Calculated properties

Compound	Symmetry	Theory	Lowest optical-branch frequency at the BZ center (negative for an imaginary mode) [cm^-1]
RuRh2Al3	P-3m1, no. 164	SevenNet-l3i5 (machine-learned potential)	156.6